Calculated properties

When CO adsorbed on N-precovered Rh(111) with 6.0 N atoms per nm² (1.01 nm² of surface per periodic cell) is calculated with rev-vdW-DF2 (remark: the layer has a lower arrangement that the search missed), the shortest adsorbate-to-substrate C–Rh bond distance is 1.85 Å and the r(C–O) within the adsorbate is 1.15 Å.